DFT results

Task: estimate the r²SCAN result for Ca3Ni2Zn7 (space group R-3m).
Answer: enthalpy of formation -0.26 eV atom⁻¹

Task: estimate the r²SCAN result for VWRu2 (space group P4/mmm).
Answer: enthalpy of formation -0.11 eV atom⁻¹

Q: What does r²SCAN give for F8GeK2 (space group #12)?
A: The enthalpy of formation is -2.44 eV atom⁻¹.

Q: What does r2SCAN+rVV10 give for S2Sb2Se (space group #12)?
A: The enthalpy of formation is -0.25 eV atom⁻¹.